| Crystal | Space group | Functional | Bulk modulus [GPa] |
|---|---|---|---|
| P2 Si2 Ta1 V1 | P4mm | GGA-PBEsol | 183 |
| Al5 Hf1 Ta1 Ti1 | P4/mmm | PET-OMat-S (machine-learned potential) | 114 |
| In1 O2 Rb1 | R-3m | BEEF-vdW | 80 |
| Ba1 Li2 S4 Si1 | I-42m | PET-MAD-S 1.6 (machine-learned potential) | 45 |